Computed values

[rev-vdW-DF2] solid C7H20BNSi (SMILES [BH3-][N+]1([Si](C)(C)C)CCCC1), 4 formula units per primitive cell of the P21/c molecular crystal (remark: this method missed its lab check on differences between like compounds): change in zero-point energy on sublimation = -3.6 kJ/mol